We ran PBEsol on r²SCAN geometries on silicon-site lanthanum in niobium disilicide (space group P6222, hexagonal) (remark: not checked against measurements) and found that its defect formation energy of dissolved La, chemical potentials fixed by bulk La and bulk Si is 4.39 eV.
When gaseous InH3(NCMe) (name: (acetonitrile)trihydridoindium) is calculated with G0W0@ωB97X-D3(BJ)//ωB97X-D3(BJ) (remark: not checked against measurements), the binding energy of the occupied level numbered 8 from the HOMO, degenerate sets counted once is 26.1 eV and the binding energy of the occupied level numbered 9 from the HOMO, degenerate sets counted once is 29.9 eV.
When Ge on Zr's site next to Sc on Zr's site in monoclinic ZrO2 (space group P21/c) (charge 0, spin 1/2, about C1 symmetry, nucleus: Zr with 7 O at 2.04 to 2.33 Å, 2.17 Å from the atom with the most spin) is calculated with DD-PBE0 on HSE06 geometries (remark: a lower, rearranged state exists; the isotropic part lacks core polarization), the ⁹¹Zr anisotropic hyperfine coupling constant b (A∥ = a + 2b) is -0.74 MHz.
We ran r²SCAN+rVV10 on the reaction Ti-O + HCl → Ti-Cl + H-O of one molecule with one Ti-O bond in amorphous SrTiO3 (at one 1.8 Å bond picked as typical, with the attacked Ti bonded to 4 O, and the leaving O to 1 Ti and 3 Sr at angles of 109°, 114° and 124° to the bond) (remark: a learned potential made the glass; other bonds change too; the molecule falls apart with no barrier; the attacked bond doesn't fully break; includes a lasting rearrangement of the glass) and found that its zero-point energy correction to the reaction energy (relative to the free gas and the empty glass) is 0.16 eV.
When polar o-phase Hf0.5Zr0.5O2 (Pca21, No. 29) with anion-site fractions of 3.12% N and 3.12% F (zero stress, single Hf16Zr16O60N2F2 SQS, homogeneous polarization switching via Pbcm, O ions crossing the cation planes) is calculated with r²SCAN+rVV10 (remark: this method missed its lab check; real films switch at far lower fields), the intrinsic coercive field from the maximum slope of the switching path, forward is 17.4 MV/cm and the homogeneous-switching coercive field from the path's steepest slope, backward is 16.9 MV/cm.
When gaseous CoCp(PF3)⁺ (cation of: (cyclopentadienyl)(trifluorophosphine)cobalt) is calculated with ωB97M-V//ωB97X-D3(BJ) (remark: a ground state's spin is unsure), the GS spin multiplicity is 4.
When an O atom (bonded to 3 Ga; 3.52 Å from the defect) at interstitial H (charge +1; as a hydroxyl; nearest metals Ga at 2.3 Å, Ga at 2.4 Å, Zn at 2.5 Å, Zn at 2.9 Å and Ga at 3.1 Å) in In-Ga-Zn oxide (amorphous, 1:3:2 metal atomic ratio) is calculated with r2SCAN meta-GGA (remark: not checked against measurements; a learned potential made the glass; includes a lasting rearrangement of the glass; without the cell's charged background, about 0.2 eV higher per unit of positive charge; with the core hole its sign may differ), the initial-state O 1s core-level binding energy shift relative to the O average in the defect-free film is 0.08 eV and the O 1s binding energy shift in the initial-state approximation, relative to the same atom without the defect is 0.44 eV.
When a w-Al0.67Sc0.33N(0001) capacitor (Pt(111) electrodes, shorted, V = 0) (8 cation planes thick, ordered alloy with zigzag chains of the rarer cation, fcc Pt strained to fit the film, abrupt single-domain model, polarized from bottom to top, with one N vacancy in the layer of cation plane 6 from the bottom, one per 55 Å², neutral cell, planes counted from the interface that the polarization points away from) is calculated with r²SCAN+rVV10 (remark: not checked against measurements), the average Bader charge of the cations in cation plane 1 is 2.23 e, the average Bader charge of the cations in cation plane 2 is 2.23 e, the average Bader charge of the cations in cation plane 3 is 2.23 e, the average Bader charge of the cations in cation plane 4 is 2.23 e, the average Bader charge of the cations in cation plane 5 is 2.22 e and the average Bader charge of the cations in cation plane 6 is 1.99 e.
We ran BEEF-vdW on rescaled rev-vdW-DF2 geometries on sulfur replacing one molybdenum atom 4.6 Å beneath the silicon-terminated (10-11) face of hexagonal MoSi2 (relaxed S position: off-site) (remark: the same calculation in rev-vdW-DF2 missed its lab check on pure metals) and found that its E_sub (S from H2S(g) − H2(g), Mo to Mo(s)) is 4.22 eV.
We ran r2SCAN meta-GGA on C at a vacancy trap on the Ru sublattice of RuTi (space group Pm-3m, cubic) (C coordinated by 1 Ru and 4 Ti) and found that its d_min(C-Ru) is 2.05 Å, its d_min(C-Ti) is 2.06 Å and its distance from C to the nearest ideal Ru lattice site (vacant) is 1.30 Å.
We ran r2SCAN meta-GGA on interstitial Cl in RhSi (space group Pnma) (most stable site, Cl takes a site of Si and pushes that atom out, Cl next to 4 Rh and 3 Si, host Si displaced off the lattice sites, Cl taken from Cl2 gas) (remark: not checked against measurements) and found that its energy of solution ΔE_sol (ZPE not included) is 4.97 eV and its solution energy E_sol including zero-point energy is 5.01 eV.
When two-step (AB) thermal ALD of W on single-crystal W(110), A = WOF4, B = SiH4 (doses: 10 Pa for 2 s then 100 Pa for 10 s, with 5 s purges) is calculated with a mean-field microkinetic model on RPBE//rev-vdW-DF2 (worse than guessing on published processes) (remark: this model missed its lab check; some by-products' volatility is assumed; saturation is unsure, as dense layers rebuild the surface), the onset temperature of the ALD window in a scan from 50 to 400 °C is 175 °C and the upper temperature limit of the ALD window (scanned from 50 to 400 °C) is 400 °C.
When the recoil ejection of GeCl from the surface of Si0.5Ge0.5(100)-(2 × 1) with singly H-capped dimer atoms and 4.9 × 10¹⁴ cm⁻² of H replaced by Cl (outward-normal kick to the whole GeCl group, 2 Ge-Ge and 1 Ge-Si bonds to the surface, Ge 2.06 Å below the highest atom, 1.22 nm² cell, 0 K, one trajectory, 7.038 eV recoil) is calculated with r²SCAN molecular dynamics, the largest slab-atom displacement at the moment the ejected GeCl comes clear is 1.22 Å.
When the band of the rock of CH3 bonded to N (the 2nd highest in wavenumber of 3 such; 2 modes per cell) at the reacting site after the step SiMe3(NMe2) → SiMe3* + NMe2* on adsorbate-free β-Si3N4(0001) surface (simulation cell of 1.5 nm²) is calculated with rev-vdW-DF2 (remark: not checked against measurements; the product may have lower forms), the IIR per cell (E ⊥ surface) is 0.2 km/mol.
When a single adatom of Mg at a step of type A (square microfacet) on Au(111) is calculated with transition-state theory on PBEsol with r²SCAN+rVV10's prefactor (remark: the same calculation in r2SCAN+rVV10 missed its lab check on barriers; the adatom is metastable, as it's lower once it enters or rearranges the surface), the single-path rate of adatom descent at the step via the hopping mechanism at 25 °C is 8.3e+06 s⁻¹, the single-path rate of adatom descent at the step via the hopping mechanism at 100 °C is 1.1e+08 s⁻¹, the single-path rate of adatom descent at the step via the hopping mechanism at 250 °C is 2.2e+09 s⁻¹ and the single-path rate of adatom descent at the step via the hopping mechanism at 400 °C is 1.1e+10 s⁻¹.
When the etch step (*Ge)GeHF2 + HF(g) → *GeH + GeHF3(g) (HF breaking the last Ge-Ge back bond) on hydrogen-terminated germanium (111) with one Ge-H bond per top-layer atom (in-plane cell area of 1.25 nm²) is calculated with r²SCAN+rVV10, the length of the newly formed Ge–H bond in the product is 1.54 Å.